Computed values

| formula | symmetry | case | method | remark | result |
|---|---|---|---|---|---|
| InNi8Ca3 | No. 160 | neutral nickel vacancy (VNi) (site 1 of 4), 36 atoms per supercell | LDA | - | density of electronic states g(E) within roughly 0.4 eV on either side of the Fermi level 0.925 states/eV per atom |
| Mo2WZrS8 | No. 156 | - | rVV10 | - | density of electronic states g(E) within roughly 0.4 eV on either side of the Fermi level 0.155 states/eV per atom |
| triiron aluminide (Fe3Al) | No. 225 | zirconium at the aluminum position (ZrAl), 1-in-8 replacement | r2SCAN+rVV10 | - | density of electronic states g(E) within roughly 0.4 eV on either side of the Fermi level 0.714 states/eV per atom; electron spin polarization in an energy window around E_F -49.31 %; cell spin magnetic moment 58.76 Bohr magnetons; highest spin moment of any atom 2.725 Bohr magnetons |
| AgNiSr3 | No. 2 | - | r2SCAN | - | density of electronic states g(E) within roughly 0.4 eV on either side of the Fermi level 0.822 states/eV per atom |
| WPtVMoSe8 | No. 3 | - | PBEsol+SOC | - | density of electronic states g(E) within roughly 0.4 eV on either side of the Fermi level 0.476 states/eV per atom |
| Ni4TiHf | No. 216 | neutral nickel vacancy (VNi), 24 atoms per supercell | HSE06 | - | density of electronic states g(E) within roughly 0.4 eV on either side of the Fermi level 0.590 states/eV per atom |
| InLa2Ge2 | No. 127 | zirconium at the lanthanum position (ZrLa), 25% Zr substitution | r2SCAN | - | density of electronic states g(E) within roughly 0.4 eV on either side of the Fermi level 0.405 states/eV per atom |
| Ca2Pt2Sn | C2/m | Ge substituting for Sn, 1 in 6 | PBEsol | - | density of electronic states g(E) within roughly 0.4 eV on either side of the Fermi level 0.459 states/eV per atom |
| CuNiSrSi | No. 187 | gold at the copper position (AuCu), 1-in-8 replacement | HSEsol | - | density of electronic states g(E) within roughly 0.4 eV on either side of the Fermi level 0.389 states/eV per atom |
| HfZr2TiN4 | P4mm | Mo substituting for Zr (site 1 of 2), 1 in 8 | r2SCAN | - | density of electronic states g(E) within roughly 0.4 eV on either side of the Fermi level 0.358 states/eV per atom |
| HgSbAs | No. 156 | - | r2SCAN | doubtful | density of electronic states g(E) within roughly 0.4 eV on either side of the Fermi level 0.255 states/eV per atom |
| ZrHf2N | No. 65 | carbon at the nitrogen position (CN), 1-in-9 replacement | PBEsol | - | density of electronic states g(E) within roughly 0.4 eV on either side of the Fermi level 0.558 states/eV per atom |
| Pt2Rh3RuIr | No. 8 | - | vdW-DF-cx | - | density of electronic states g(E) within roughly 0.4 eV on either side of the Fermi level 1.285 states/eV per atom |
| PtFe4Hf | No. 216 | titanium at the hafnium position (TiHf), 1-in-4 replacement | rVV10 | - | density of electronic states g(E) within roughly 0.4 eV on either side of the Fermi level 1.012 states/eV per atom; electron spin polarization in an energy window around E_F -16.90 %; cell spin magnetic moment 29.18 Bohr magnetons; highest spin moment of any atom 1.865 Bohr magnetons |
| BaMgAg2In | I-4m2 | - | r2SCAN+SOC | - | density of electronic states g(E) within roughly 0.4 eV on either side of the Fermi level 0.550 states/eV per atom |
| Ga4CuPt2Ba | No. 166 | - | PBEsol | - | density of electronic states g(E) within roughly 0.4 eV on either side of the Fermi level 0.424 states/eV per atom |
| Sn6Cu4AuCo | No. 12 | - | PBEsol | - | density of electronic states g(E) within roughly 0.4 eV on either side of the Fermi level 0.406 states/eV per atom; polycrystalline shear modulus in the Voigt-Reuss-Hill approximation 45.72 GPa; VRH Young's modulus 119.3 GPa; Hill-averaged Poisson ratio 0.305; isotropic aggregate V_P 4.224 km s⁻¹; isotropic aggregate V_S 2.239 km s⁻¹ |
| Ga2Au3Ba | No. 191 | neutral interstitial hydrogen (H_i), 36 atoms per supercell | r2SCAN+SOC | - | density of electronic states g(E) within roughly 0.4 eV on either side of the Fermi level 0.387 states/eV per atom |
| GaPdLa | No. 187 | aluminum at the gallium position (AlGa), 1-in-12 replacement | r2SCAN+SOC | - | density of electronic states g(E) within roughly 0.4 eV on either side of the Fermi level 0.714 states/eV per atom |
| Al8CuRh2 | No. 12 | germanium at the aluminum position (GeAl) (13-fold site), 1-in-24 replacement | OFR2 | - | density of electronic states g(E) within roughly 0.4 eV on either side of the Fermi level 0.272 states/eV per atom |
| Ge10SnSi3C2 | Cm | - | r2SCAN | - | density of electronic states g(E) within roughly 0.4 eV on either side of the Fermi level 0.105 states/eV per atom; mixing energy relative to Ge5Si2C and Ge5Sn2C in the Cmm2 structure 17.41 meV per atom |
| CuRu4Ti5 | No. 83 | neutral ruthenium vacancy (VRu), 30 atoms per supercell | r2SCAN | - | density of electronic states g(E) within roughly 0.4 eV on either side of the Fermi level 0.633 states/eV per atom |
| Pt3SrSi2 | No. 194 | gold at the platinum position (AuPt) (7-fold site), 1-in-18 replacement | mBEEF | doubtful | density of electronic states g(E) within roughly 0.4 eV on either side of the Fermi level 0.367 states/eV per atom |
| PdTa5 | No. 123 | neutral interstitial hydrogen (H_i), 24 atoms per supercell | HSE06 | - | density of electronic states g(E) within roughly 0.4 eV on either side of the Fermi level 0.705 states/eV per atom |